Computed values

Within mBJ, Mg3CdZn4S8 [Pm] is found to have a hole mass (harmonic mean over directions) of 0.848 m_e.
MgCdSe2 [R3m] (at 4.5 GPa) was studied in PBEsol+U, where its hole mass (harmonic mean over directions) equals 0.319 m_e.